| compound | system | method | remark | result |
|---|---|---|---|---|
| Ru(C6H6)(tmm) adsorbed on Ru(0001) precovered with 7.5 NH per nm² | 1.59 nm² cell, tmm: trimethylenemethane | rev-vdW-DF2 | the layer has a lower arrangement that the search missed | shortest bond from adsorbate C to surface Ru 2.29 Å; longest Ru-C bond length within the adsorbate 2.30 Å; longest C-C bond length within the adsorbate 1.46 Å |
| CCHCHCCHC adsorbed on Al/Ru-terminated RuAl(110) | - | rev-vdW-DF2 | - | shortest bond from adsorbate C to surface Ru 1.89 Å; shortest bond from adsorbate C to surface Al 1.97 Å; longest C-C bond length within the adsorbate 1.47 Å; longest C-H bond length within the adsorbate 1.10 Å |